{"formula": "β-strontium aluminate", "sg": "P63", "case": "Pm on the Sr site (Pm_Sr), 2b site (1/3, 2/3, 0.48)", "xc": "r2SCAN with HSE06 band edges", "remark": "further charges may be stable; 4f levels left out", "transition level above valence band (+1/0) [eV]": 5.27, "transition level below conduction band (+1/0) [eV]": 0.56}
{"formula": "Hf3O3N2", "sg": "Cmcm", "case": "N vacancy (V_N)", "xc": "HSE06", "remark": "further charges may be stable", "transition level above valence band (0/-1) [eV]": 4.08, "transition level below conduction band (0/-1) [eV]": 0.50, "transition level above valence band (-1/-2) [eV]": 4.37, "transition level below conduction band (-1/-2) [eV]": 0.21}